Computed values

[HSE06] tetragonal ordered LiSn₀.₅Si₀.₅S₂ in I-42m: magnetic moment per atom = 0.00 μB per atom
[rev-vdW-DF2] SrAcRh in R-3m: magnetic moment per atom = 0.00 μB per atom
[B3LYP] tetragonal ordered YIn₀.₇₅Ga₀.₂₅As₂O₈ in I-42m: magnetic moment per atom = 0.00 μB per atom
[r2SCAN+rVV10] cubic AsK₃Se₃ in P2₁3: magnetic moment per atom = 0.00 μB per atom
[r2SCAN+rVV10] Na3MoN3 in Cc: magnetic moment per atom = 0.00 μB per atom
[r2SCANh] BaAu2S2 in I41/amd: magnetic moment per atom = 0.00 μB per atom
[rev-vdW-DF2] orthorhombic AsScTe in Pnma: magnetic moment per atom = 0.00 μB per atom
[r2SCAN] monoclinic Ca₂O₅Sc₂ in C2/m: magnetic moment per atom = 0.00 μB per atom
[r2SCAN] cubic perovskite calcium titanate: magnetic moment per atom = 0.00 μB per atom
[HSE06] monoclinic Be₈NSb₁₅Si₈ in C2: magnetic moment per atom = 0.00 μB per atom
[HSE06] orthorhombic AsO₃Y in Pnma: magnetic moment per atom = 0.00 μB per atom
[r2SCAN] orthorhombic Ca₂Ge₃Pd₄ in Cmce: magnetic moment per atom = 0.00 μB per atom
[HSE06] monoclinic BaO₉Sn₃Sr₂ in C2: magnetic moment per atom = 0.00 μB per atom
[vdW-DF3-opt2] trigonal Ge₃Se₂Te in P3m1: magnetic moment per atom = 0.00 μB per atom
[r2SCAN] monoclinic ordered CdSiAs₀.₅P₁.₅ in C2: magnetic moment per atom = 0.00 μB per atom
[r2SCAN+rVV10] triclinic K₃Ge(OH)S₃·H₂O in P-1: magnetic moment per atom = 0.00 μB per atom